compound & symmetry & case & functional & result \\
\hline
CoB & Pnma & - & DFT-r2SCAN & DOS near EF (about ±0.2 eV) 0.193 states/eV per atom; isotropic shear modulus μ (Hill approximation) 163.6 GPa; Hill Young's modulus EH 420.4 GPa; ν_VRH 0.285; longitudinal wave speed cL in a polycrystal 8.424 km/s; polycrystalline transverse sound velocity 4.620 km/s \\
U2Fe2Sn & P4/mbm & - & DFT-r2SCAN & DOS near EF (about ±0.2 eV) 0.604 states/eV per atom \\
Ca2Ag3Ga & R-3m & - & DFT-PBEsol & DOS near EF (about ±0.2 eV) 0.546 states/eV per atom; isotropic shear modulus μ (Hill approximation) 27.51 GPa; Hill Young's modulus EH 72.30 GPa; C11 112.3 GPa; C12 48.12 GPa; C13 39.78 GPa \\
TiRhCo2 & P4/mmm & - & DFT (LDA) & DOS near EF (about ±0.2 eV) 1.317 states/eV per atom; ⟨vF⟩ 2.655 10⁵ m/s \\
HBr & Fm-3m & pressure: 1.5 GPa & rev-vdW-DF2 & DOS near EF (about ±0.2 eV) 0.433 states/eV per atom; ⟨vF⟩ 3.952 10⁵ m/s \\
ordered ScP0.5Sb0.5 & P63/mmc & - & DFT-HSE06 & DOS near EF (about ±0.2 eV) 0.171 states/eV per atom; isotropic shear modulus μ (Hill approximation) 52.89 GPa; Hill Young's modulus EH 131.7 GPa; C11 135.4 GPa; C12 48.38 GPa; C13 64.16 GPa \\
Mg4Pt2PdIn & R-3m & - & SOGGA11 & DOS near EF (about ±0.2 eV) 0.283 states/eV per atom \\
ε-Ti2N & P42/mnm & - & vdW-DF-cx & DOS near EF (about ±0.2 eV) 0.482 states/eV per atom \\